DFT results

C22H18N2O4 (P-1) was studied in r2SCAN+rVV10, where its m*_h,a equals 1.1 m₀.
Within r2SCAN+rVV10, CaF6Sn2 (P-1) is found to have a hole effective mass m_h* at 12° from [010] of 1.2 m₀, a m_h at 9° to [100] of 2.9 m₀ and an effective mass of holes at 2° to the ab-plane normal of 8.9 m₀.
BaF8Ni2 (C2) was studied in r2SCAN+U, where its m_h at 5° to [001] equals 2.0 m₀, its hole effective mass along the b axis equals 3.7 m₀ and its hole effective mass at 5 degrees from the direction perpendicular to the bc plane equals 4.7 m₀.
AlGaP2S8 (P222) was studied in r2SCAN+rVV10, where its m*_h,a equals 1.1 m₀, its hole effective mass along the b axis equals 3.3 m₀ and its m_h* along c equals 4.4 m₀.
Within r2SCAN+rVV10, LiI (P63mc) is found to have an effective mass of holes in the a–b plane of 2.3 m₀ and a m_h* along c of 1.5 m₀.
BaZn2P2 (I4/mmm) was studied in r²SCAN, where its effective mass of holes in the a–b plane equals 0.94 m₀ and its m_h* along c equals 0.20 m₀.
C9H4S4 (C2/c) was studied in r2SCAN+rVV10, where its hole effective mass along the b axis equals 8.4 m₀ and its m*_h (∥ [101]) equals 25 m₀.
Within r2SCAN+rVV10, C6H9IS3 (P-1) is found to have a hole effective mass m_h* at 2° from [010] of 4.7 m₀ and a hole effective mass at 4 degrees from the direction perpendicular to the bc plane of 36 m₀.
Within r²SCAN, K2O3Th (C2/m) is found to have a hole effective mass at 9 degrees from the direction perpendicular to the bc plane of 5.3 m₀, a hole effective mass along the b axis of 5.4 m₀ and a m_h at 9° to [001] of 22 m₀.
Within r2SCAN+rVV10, Br2Cs2I4Pt (I4/mmm) is found to have an effective mass of holes in the a–b plane of 0.54 m₀ and a m_h* along c of 50 m₀.
Ca2O4Pu (Pbam) was studied in r²SCAN, where its hole effective mass along the b axis equals 6.7 m₀ and its m*_h,a equals 40 m₀.
Within r2SCAN+U, AgCs2F12Fe3 (P-1) is found to have an effective mass of holes at an angle of 9° to [11−1] of 7.4 m₀ and an effective mass of holes at an angle of 10° to [1−1−1] of 37 m₀.
Ag5Cl2PS4 (Amm2) was studied in r²SCAN, where its hole effective mass along the b axis equals 0.66 m₀, its m_h* along c equals 2.6 m₀ and its m*_h,a equals 5.0 m₀.
Within r2SCAN+rVV10, LiNa2Se4Ta (P-42m) is found to have an effective mass of holes in the a–b plane of 5.1 m₀ and a m_h* along c of 1.6 m₀.
Within r2SCAN+rVV10, K4Np3PuS8 (R-3m) is found to have an effective mass of holes in the a–b plane of 0.63 m₀ and a m_h* along c of 40 m₀.
Within r²SCAN, Br2O2U (Pnma) is found to have a hole effective mass along the b axis of 0.60 m₀, a m*_h,a of 3.4 m₀ and a m_h* along c of 3.5 m₀.